Simulation summary

SrAl4O7 (strontium dialuminate) [C2/c], -3.6% uniaxial strain along [100] by DFT (PBEsol) => theoretical lowest direct band-gap energy E_dir 3.797 eV; vs experiment: SrAl4O7 (C2/c): optical gap = 5.11 eV (powder, doped with 15% Dy3+, combustion synthesis, UV absorption)
aluminum scandium oxide (AlScO3) [P3m1] by MS2 => theoretical lowest direct band-gap energy E_dir 3.918 eV
HfSnS4 [P-3m1] by PBE+D3(BJ) => theoretical lowest direct band-gap energy E_dir 1.613 eV
yttrium scandium indium nitride (YSc4InN6) [C2/m] by DFT-LDA => theoretical lowest direct band-gap energy E_dir 1.396 eV
Zn2Mg2TeSe3 [Fmm2], +1.5% biaxial strain in the (001) plane by HSE06@PBE => theoretical lowest direct band-gap energy E_dir 2.304 eV
Mo2SSe2Te [P3m1], +0.75% biaxial strain in the (0001) plane by GW (G0W0 from PBE) (remark: doubtful) => theoretical lowest direct band-gap energy E_dir 1.973 eV
LiAuS2 [C2/c] by PBE+D4 (remark: doubtful: it relaxed to a cell whose proportions differ from the given one's by over 8%) => theoretical lowest direct band-gap energy E_dir 0.311 eV
double perovskite Ba2ScNbO6 [Fm-3m] by BLYP => theoretical lowest direct band-gap energy E_dir 2.559 eV